Calculated properties

crystal & symmetry & case & functional & remark & result & experimental value \\
\hline
InGa2As2Sb & P3m1 & -1% biaxial strain in the (10-10) plane & MACE-MPA-0 (machine-learned potential) & - & strain energy 1.656 meV atom⁻¹; average in-plane stress (tensile positive) -0.957 GPa & - \\
InAl₂BAs₄ & R3m, No. 160 & - & GFN1-xTB (tight binding) & - & lowest ω_opt(Γ) (< 0 if imaginary) -37.91 1/cm & - \\
CrCuInAl & P4mm, No. 99 & - & PET-OMat-S (machine-learned potential) & not the ground state & lowest ω_opt(Γ) (< 0 if imaginary) 103.4 1/cm & - \\
HfCrN₂ & P6̄m2, No. 187 & - & DFT-PBE & - & E_form -0.8 eV per atom & - \\
ordered ZnS₀.₅Se₀.₅ & R3m, No. 160 & [0001] axis strained uniaxially by +1.2% & DFT-PBEsol & - & lowest ω_opt(Γ) (< 0 if imaginary) 61.05 1/cm; average ε∞ 6.736; static refractive index n(0) averaged over directions 2.595 & - \\
LuPtSn & P6̄2m, No. 189 & +1% (0001) biaxial strain & DFT-r2SCAN & - & N(E) within ~0.2 eV of EF 0.320 states/eV per atom; strain energy 2.187 meV atom⁻¹; average in-plane stress (tensile positive) 1.608 GPa & - \\
Sc₃GaAs₄ & P3m1, No. 156 & - & MACE-MPA-0 (machine-learned potential) & doubtful & E_form -0.8 eV per atom & - \\
Ag₃As & Pmm2, No. 25 & - & DFT-r2SCAN & - & N(E) within ~0.2 eV of EF 0.282 states/eV per atom & - \\
GeSi3 & R3m & at 4 GPa & PET-OMAD-S (machine-learned potential) & - & lowest ω_opt(Γ) (< 0 if imaginary) 75.33 1/cm & - \\
LaPdSb₂ & P4/nmm, No. 129 & - & DFT-PBEsol & - & mass density 8.171 g/cm3; avg. NN distance rNN 2.960 Å; a-axis length 4.475 Å; unit cell dimension c 9.922 Å; average Pd-site bond length (8 nearest neighbors) 2.923 Å & - \\
Al₃V₃N₈ & P6̄, No. 174 & - & DFT-PBEsol & - & N(E) within ~0.4 eV of EF 0.161 states/eV per atom & - \\
LiSbSe₂ & P3m1, No. 156 & - & HSE06+D3(BJ) & - & calculated bandgap 0.6 eV & - \\
SnPt₂Se₆ & - & 2D sheet, both in-plane lattice constants changed by +2% & DFT-PBE & - & E_vac − E_VBM 5.5 eV & - \\
wurtzite CdTe & - & - & DFT-r2SCAN & - & lowest ω_opt(Γ) (< 0 if imaginary) 28.45 1/cm & - \\
SnWO5 & Pmn21 & - & DFT-PBE & - & hole effective mass (harmonic mean over directions) 2.473 mₑ & - \\
Ba₂SrSn₃O₉ & Cmmm, No. 65 & - & DFT-PBEsol & - & electron band mass 0.17 mₑ & - \\
TiSi3O8 & R-3m & -2.25% biaxial strain in the (11-20) plane & DFT-PBEsol & - & hole effective mass (harmonic mean over directions) 1.477 mₑ; average in-plane stress (tensile positive) -4.217 GPa & - \\
Hf₃NbC₄ & R3̄m, No. 166 & - & DFT-PBE & - & mass density 11.52 g/cm3; avg. NN distance rNN 2.292 Å; a-axis length 3.254 Å; unit cell dimension c 31.90 Å; average Hf-site bond length (6 nearest neighbors) 2.313 Å & - \\
CdIn₄As₄Te & R3m, No. 160 & - & DFT-PBE & - & mass density 5.381 g/cm3; avg. NN distance rNN 2.692 Å; a-axis length 4.420 Å; unit cell dimension c 54.66 Å; average Te-site bond length (4 nearest neighbors) 2.842 Å & - \\
CaTi₂Pb₂ & P4/nmm, No. 129 & - & DFT-PBE & - & N(E) within ~0.2 eV of EF 1.667 states/eV per atom & - \\
NaNiF3 & Cmcm & - & DFT-HSE06 & - & largest local magnetic moment (spin contribution) 1.786 μB & NaNiF3 (orthorhombic, Pnma): ordered moment = 2 μB (for Ni, 4.2 K) \\
La₂NP & R3̄m, No. 166 & - & PBEsol+D3(BJ) & doubtful & N(E) within ~0.2 eV of EF 0.125 states/eV per atom & - \\
LiH & Fm3̄m, No. 225 & - & HSE06@PBE & - & calculated bandgap 4.0 eV & - \\
ordered Mg₀.₅Cd₀.₅Te & P3m1, No. 156 & at 2 GPa & optB88-vdW & - & electron band mass 0.12 mₑ & - \\